PbMg7S6Se2 (P3m1); DFT-LDA; electron effective mass m*: 1.23 mₑ
C6H6I2N2O (P-1); DFT-LDA (remark: doubtful); electron effective mass m*: 3.05 mₑ
PbBi2Te2Se2 (P2/m), uniaxial ε_[100] = +3%, ε_⊥ = 0; rev-vdW-DF2; electron effective mass m*: 0.13 mₑ
C5H7N11O6 (P-1), pressurized to 0.5 GPa; rVV10 (remark: doubtful); electron effective mass m*: 4.01 mₑ
Y2ScInO6 (R-3); DFT (r2SCAN); electron effective mass m*: 0.46 mₑ
Ag2ZnGa2S5 (Cm), (001) plane strained biaxially by -0.5%; DFT (PBEsol); electron effective mass m*: 0.13 mₑ
gallium niobate (C2/m), (001) plane strained biaxially by +4.5%; DFT (r2SCAN) (remark: doubtful); electron effective mass m*: 1.49 mₑ
C7H8N4Se (P21); rev-vdW-DF2 (remark: doubtful); electron effective mass m*: 5.22 mₑ
C10H14O4Pt (P-1), pressurized to 1.5 GPa; MVS; electron effective mass m*: 2.24 mₑ
α-germanium selenide, -1.5% uniaxial deformation along [010]; TM; electron effective mass m*: 0.26 mₑ
rock-salt NaF (Fm-3m), -0.8% biaxial strain in the (001) plane; PBEsol+D3(BJ); electron effective mass m*: 0.56 mₑ
Bi2AlS4Cl (C2/m); DFT (r2SCAN); electron effective mass m*: 0.43 mₑ
CuZnAlSe3 (Cm); DFT (r2SCAN); electron effective mass m*: 0.13 mₑ
CI4 (Cmc21); HSE06+D3; electron effective mass m*: 1.69 mₑ
scheelite strontium tungstate, uniaxial ε_[110] = +3%, ε_⊥ = 0; DFT (PBEsol) (remark: doubtful); electron effective mass m*: 2.77 mₑ
K2LiAgPbO4 (Cm); DFT (r2SCAN); electron effective mass m*: 0.40 mₑ
TiVO4 (C2/m); DFT (r2SCAN) (remark: doubtful); electron effective mass m*: 3.98 mₑ
cubic nitrogen dioxide; rev-vdW-DF2; electron effective mass m*: 4.34 mₑ
strontium metatantalate (P-31m), (10-10) plane strained biaxially by +1.2%; MS0 (remark: doubtful); electron effective mass m*: 1.70 mₑ
Zn2Cd2S2SeTe (Aem2); DFT (PBEsol); electron effective mass m*: 0.09 mₑ
Bi3SbSTe5 (R3m); rev-vdW-DF2; electron effective mass m*: 0.13 mₑ
Ba2CPNIBr (Pm); vdW-DF-C09 (remark: doubtful); electron effective mass m*: 2.66 mₑ
LiVRhTl (F-43m); vdW-DF-C09; electron effective mass m*: 0.59 mₑ
Rb2TeBr2Cl2I2 (C2/m), -4.5% uniaxial deformation along [010]; MN12-SX (remark: doubtful); electron effective mass m*: 0.49 mₑ